DFT results

rutile GeO2 [P42/mnm], C on O's site, neutral; DFT-PBEsol; distance from C to Ge (the 3 nearest Ge): 1.95 Å; stretching force constant between C and Ge (the 3 nearest Ge): 14.0 eV/Å²; distance from C to O (the nearest O): 2.54 Å; stretching force constant between C and O (the nearest O): 5.4 eV/Å²